First-principles data

Formula, Case, Theory, Remark, Ionization energy of the surface near the dopants [eV], VBM depth below the far-side vacuum level [eV], Dopant-side electron affinity [eV], Surface electron affinity on the side of the slab furthest from the dopant atoms [eV], Theoretical band gap (counting any surface states) [eV]
a free-standing (111) film of 6 cation layers cut from monoclinic (P21/c) Hf0.5Zr0.5O2, "Hf and Zr in alternate planes, bare, doped with 1 Si for Hf per 49 Å² cell, dopants in the outermost cation layer", one-shot HSE06 on r2SCAN+rVV10 orbitals and geometries, not checked against measurements; includes a lasting rearrangement of the host; the k-mesh can miss a band edge, 8.04, 7.73, 2.77, 2.46, 5.27